Simulation summary

## (111) surface of TiN with a full NH overlayer where the next nitrogen layer would lie, surface Ti atom (bonded to 3 N, and to O of the adsorbate; 0.7 Å above the adsorbate-free surface's top heavy atom) beside reacted H2O2 (split into O (on Ti) and H2O (with no bond to the surface)), coverage 1.08 per nm²
RPBE ΔSCF on r2SCAN+rVV10 geometries results
remark: its lab check passed, but had no case like this; an idealized termination; its calibration, in a metal, may not carry over; other products may be lower
E_B(Ti 2p3/2) (E_F = 0, calibrated to one experimental line): 455.23 eV

## bare C54-TiSi2(001), surface Ti atom (bonded to 8 Si, and to Cl of the adsorbate; 0.1 Å above the adsorbate-free surface's top heavy atom; one of 2 alike) beside reacted MoOCl4 (split into Cl2Mo (on Si and Ti), O (on Si and Ti) and 2 × Cl (on Ti)), coverage 0.64 per nm²
PBEsol ΔSCF on r2SCAN+rVV10 geometries results
remark: its lab check passed, but had no case like this; the thin slab distorts; the surface is metastable, as it has a lower form; its calibration, in a metal, may not carry over; other products may be lower
E_B(Ti 2p3/2) (E_F = 0, calibrated to one experimental line): 454.18 eV